BEEF-vdW on rescaled rev-vdW-DF2 geometries run on Hf in place of one Si atom in the top plane of the Si-terminated Mo3Si(110) surface (remark: the same calculation in rev-vdW-DF2 missed its lab check on pure metals) finished: substitution energy (Hf taken from solid Hf, Si returned to solid Si) = 1.52 eV, segregation energy (from the like site 3.2 Å deep, negative if this site is favored) = -0.33 eV
rev-vdW-DF2 run on single Ru-for-Sc substitution 0.2 Å under the mixed Al–Sc termination of Al3Sc(111) (remark: this method missed its lab check on pure metals) finished: substitution energy (Ru taken from solid Ru, Sc returned to solid Sc) = 0.50 eV, segregation energy (from the like site 4.9 Å deep, negative if this site is favored) = -1.12 eV
BEEF-vdW on rescaled rev-vdW-DF2 geometries run on Ir in place of one Ni atom 0.3 Å below the Ni/Si-terminated NiSi(111) surface, axes b < a < c (remark: the same calculation in rev-vdW-DF2 missed its lab check on pure metals) finished: substitution energy (Ir taken from solid Ir, Ni returned to ferromagnetic solid Ni) = -0.57 eV, segregation energy (from the like site 4.0 Å deep, negative if this site is favored) = -0.22 eV
rev-vdW-DF2 run on Cu substituting for one Nb atom at a depth of 4.1 Å in Si-terminated NbSi2(10-12) (remark: this method missed its lab check on pure metals) finished: substitution energy (Cu taken from solid Cu, Nb returned to solid Nb) = 3.32 eV
BEEF-vdW on rescaled rev-vdW-DF2 geometries run on substitutional Pt at the Al site 2.1 Å below the Al/Ni-terminated NiAl(110) surface (remark: the same calculation in rev-vdW-DF2 missed its lab check on pure metals) finished: substitution energy (Pt taken from solid Pt, Al returned to solid Al) = 0.80 eV, segregation energy (from the like site 4.2 Å deep, negative if this site is favored) = 0.12 eV
r2SCAN+rVV10 on rescaled rev-vdW-DF2 geometries run on Ti in place of one Pd atom 3.9 Å below the Pd(100) surface (remark: the same calculation in rev-vdW-DF2 missed its lab check on pure metals) finished: substitution energy (Ti taken from solid Ti, Pd returned to solid Pd) = -3.50 eV
RPBE on rescaled rev-vdW-DF2 geometries run on substitutional Sc at a top-layer Si site of the Si-terminated C54-TiSi2(111) surface, axes a < b < c (remark: the same calculation in rev-vdW-DF2 missed its lab check on pure metals; the clean surface is partly reconstructed) finished: substitution energy (Sc taken from solid Sc, Si returned to solid Si) = 0.19 eV, segregation energy (from the like site 4.4 Å deep, negative if this site is favored) = -0.83 eV
rev-vdW-DF2 run on Ga in place of one Ir atom 0.6 Å below the Si-terminated IrSi(011) surface, axes b < a < c, Ga relaxes off the site (remark: this method missed its lab check on pure metals) finished: substitution energy (Ga taken from gaseous GaH3 minus 3/2 H2, Ir returned to solid Ir) = -1.14 eV
rev-vdW-DF2 run on S in place of one Mo atom 4.4 Å below the Mo(110) surface (remark: this method missed its lab check on pure metals) finished: substitution energy (S taken from gaseous H2S minus H2, Mo returned to solid Mo) = 0.92 eV
BEEF-vdW on rescaled rev-vdW-DF2 geometries run on W in place of one Si atom 0.4 Å below the Sc-terminated ScSi(010) surface, axes c < a < b (remark: the same calculation in rev-vdW-DF2 missed its lab check on pure metals) finished: substitution energy (W taken from solid W, Si returned to solid Si) = 3.63 eV
PBEsol on r2SCAN geometries run on substitutional P on the Ti site in amorphous Ti42C17N41, mean over sites (remark: not checked against measurements; a learned potential made the glass) finished: substitution energy (against bulk P and bulk Ti) = 3.64 eV
rev-vdW-DF2 run on B in place of one Si atom 2.3 Å below the Mo/Si-terminated tetragonal MoSi2(110) surface (remark: this method missed its lab check on pure metals) finished: substitution energy (B taken from gaseous BH3 minus 3/2 H2, Si returned to solid Si) = 0.49 eV, segregation energy (from the like site 4.5 Å deep, negative if this site is favored) = -0.10 eV
r2SCAN+rVV10 on rescaled rev-vdW-DF2 geometries run on one Ru atom filling a monovacancy 1.5 Å beneath the W(100) surface (remark: the same calculation in rev-vdW-DF2 missed its lab check on pure metals) finished: substitution energy (Ru taken from solid Ru, W returned to solid W) = 0.65 eV, segregation energy (from the like site 4.6 Å deep, negative if this site is favored) = 0.03 eV
RPBE on rescaled rev-vdW-DF2 geometries run on one Sn atom filling a monovacancy 2.2 Å beneath the Rh(111) surface (remark: the same calculation in rev-vdW-DF2 missed its lab check on pure metals) finished: substitution energy (Sn taken from solid α-Sn, Rh returned to solid Rh) = -0.64 eV, segregation energy (from the like site 4.3 Å deep, negative if this site is favored) = -0.24 eV
rev-vdW-DF2 run on one Ge atom filling a single Cu vacancy 3.5 Å beneath the Al-terminated (001) facet of CuAl2 (θ) (remark: this method missed its lab check on pure metals) finished: substitution energy (Ge taken from solid Ge, Cu returned to solid Cu) = 1.21 eV
rev-vdW-DF2 run on single As-for-Ru substitution 2.1 Å under the mixed Al–Ru termination of RuAl(110) (remark: this method missed its lab check on pure metals) finished: substitution energy (As taken from gaseous AsH3 minus 3/2 H2, Ru returned to solid Ru) = -0.16 eV, segregation energy (from the like site 4.2 Å deep, negative if this site is favored) = -0.61 eV